1. WSi₂C₃ [No. 186]: HSE12+SOC mean atomic volume 11.1 A^3/atom